Computed values

When the O-site N dopant in a-Ga2O3 (in place of an O atom that had three Ga nearest neighbors at 1.86, 1.89 and 1.96 Å) is calculated with r2SCAN (remark: a learned potential made the glass; not checked against measurements, and a related check on crystals missed; a single hole may be bound too weakly; one site in one model), the donor ionization energy (1+/0) is 1.95 eV, the (0/1-) acceptor level below the conduction band is 1.22 eV, the (1+/0) donor level above the valence band is 0.46 eV and the acceptor ionization energy (0/1-) is 1.19 eV. We ran HSE06 (relaxed in HSE06) on H at an interstitial site in amorphous In-Ga-Zn oxide (In:Ga:Zn = 3:1:1 at. ratio) (model 6 (168 atoms/cell)) (remark: a learned potential made the glass; not checked against measurements; the RPA puts such levels lower in energy) and found that its E_c − E(+1/-1) between the ground-state sites of the two charge states (q = -1: hydride only) is -1.16 eV and its energy separation E_C − E_T for the +1/-1 transition between the lowest-energy sites of the two charge states is -0.61 eV. We ran HISS on N on O's site in amorphous InGaZnO4 (cooled at 270 K/ps) (at an O site originally bonded to Zn at 2.00 Å, Zn at 2.00 Å, In at 2.09 Å, Ga at 2.26 Å) (remark: a learned potential made the glass; not checked against measurements, and a related check on crystals missed; a single hole may be bound too weakly; one site in one model; includes a lasting rearrangement of the glass) and found that its donor ionization energy (1+/0) is 0.96 eV and its (1+/0) donor level above the valence band is 2.19 eV. We ran HISS on Cl_O in amorphous In-Zn oxide (In:Zn = 1:1) (originally four-coordinate O site, 1.96 Å to Zn, 2.09 Å to In, 2.14 Å to In, 2.22 Å to Zn) (remark: a learned potential made the glass; not checked against measurements; one site in one model; includes a lasting rearrangement of the glass) and found that its (1+/1-) transition level below the conduction band is -0.90 eV. We ran r2SCAN+rVV10 on a single Ni atom adsorbed on a suspended h-BN monolayer (remark: the conduction band edge is a weakly bound state; such values missed their lab check) and found that its donor ionization energy (1+/0) is 4.26 eV and its (0/1-) acceptor level below the conduction band is 1.10 eV. When interstitial O in non-crystalline In-Zn oxide of metal ratio In:Zn = 5:1 (site forming a peroxide in charge state 0, one O bonded to Zn (1.95 Å) and In (2.36 Å), the other to Zn (2.12 Å) and In (2.15 Å)) is calculated with HISS (remark: a learned potential made the glass; not checked against measurements, and a related check on crystals missed; one site in one model), the (0/2-) transition level below the conduction band is 0.67 eV and the (0/2-) transition level above the valence band is 2.14 eV. We ran HSE06 (relaxed in HSE06) on interstitial O in amorphous In-Ga-Zn oxide (In:Ga:Zn = 5:1:6) (at a site where it rests at charge 0 as a peroxide ion, with O bonded to In at 2.20 Å, In at 2.28 Å, In at 2.55 Å, and O bonded to In at 2.23 Å, In at 2.28 Å, Zn at 2.40 Å) (remark: a learned potential made the glass; not checked against measurements, and a related check on crystals missed; one site in one model; includes a lasting rearrangement of the glass) and found that its (1-/2-) double acceptor level below the conduction band is 1.41 eV, its (0/2-) transition level above the valence band is 1.55 eV and its (1-/2-) double acceptor level above the valence band is 0.87 eV. We ran HISS on interstitial O in non-crystalline In-Ga oxide of metal ratio In:Ga = 1:5 (at a site where it rests at charge 0 as a peroxide ion, with O bonded to Ga at 1.94 Å, Ga at 1.95 Å, and O bonded to Ga at 1.94 Å) (remark: a learned potential made the glass; not checked against measurements, and a related check on crystals missed; a single hole may be bound too weakly; one site in one model; includes a lasting rearrangement of the glass) and found that its (1-/2-) double acceptor level below the conduction band is 2.15 eV and its (1-/2-) double acceptor level above the valence band is 1.63 eV.